[DFT-r2SCAN] Ta₃W₂Fe (space group No. 123), neutral W vacancy, 24-atom supercell: average DOS within approximately ±0.4 eV of the Fermi level = 0.753 states/eV per atom, spin polarization around the Fermi energy = 10.24 %, cell spin magnetic moment = 3.424 Bohr magnetons, largest local magnetic moment (spin contribution) = 1.853 Bohr magnetons
[optB88-vdW] Al₅S₈ (space group No. 216): average DOS within approximately ±0.4 eV of the Fermi level = 0.409 states/eV per atom
[N12] ZrTa2AlC4 (space group P1): average DOS within approximately ±0.4 eV of the Fermi level = 0.192 states/eV per atom
[vdW-DF-cx] TaIr (space group No. 51): average DOS within approximately ±0.4 eV of the Fermi level = 0.763 states/eV per atom
[DFT-PBEsol] Hf₂Zr₂C₃O (space group No. 166), neutral C vacancy (next to 6 Hf), 32-atom supercell: average DOS within approximately ±0.4 eV of the Fermi level = 0.273 states/eV per atom
[r2SCAN+SOC] ZrNi₂Si₂ (space group No. 139), Cd incorporated on the Zr sublattice, 1 out of 5: average DOS within approximately ±0.4 eV of the Fermi level = 0.520 states/eV per atom
[DFT-PBEsol] Gd2CuPtAl8Ge4 (space group C2/m): average DOS within approximately ±0.4 eV of the Fermi level = 0.440 states/eV per atom, spin polarization around the Fermi energy = -50.80 %, maximum phonon frequency at Γ (simulation cell) = 353.4 1/cm, largest local magnetic moment (spin contribution) = 6.962 Bohr magnetons, mixing energy relative to GdPtAl₄Ge₂ and GdCuAl₄Ge₂ in the R3̄m structure = -2.958 meV per atom
[r2SCAN+D3(BJ)] NbMo2ReS8 (space group Pmm2), F substituting for S (next to 1 Mo and 2 Nb), 1 in 16: average DOS within approximately ±0.4 eV of the Fermi level = 0.305 states/eV per atom
[HSE12] Hf₃Fe₂Ni (space group No. 123), neutral Hf vacancy (next to 8 Fe), 24-atom supercell: average DOS within approximately ±0.4 eV of the Fermi level = 0.428 states/eV per atom
[DFT-PBEsol] Hf2Ti2CN3 (space group R3m), neutral Hf-on-Ti antisite (next to 6 N), 32-atom cell: average DOS within approximately ±0.4 eV of the Fermi level = 0.314 states/eV per atom
[DFT-HSE06] MgSn₄Se₅ (space group No. 12), I incorporated on the Se sublattice (site 2 of 3), 1 out of 15: average DOS within approximately ±0.4 eV of the Fermi level = 0.133 states/eV per atom
[r2SCAN-L] Fe₆SiGe₂ (space group No. 157): average DOS within approximately ±0.4 eV of the Fermi level = 0.578 states/eV per atom, spin polarization around the Fermi energy = -64.67 %, largest local magnetic moment (spin contribution) = 2.445 Bohr magnetons